## Li2SnGeCl6 in No. 146
HSE results
calculated Eg: 4.8 eV

## Gd3Mg3PtGe2 in No. 189
r²SCAN results
DOS at the Fermi level (SOC included): 0.41 per eV per atom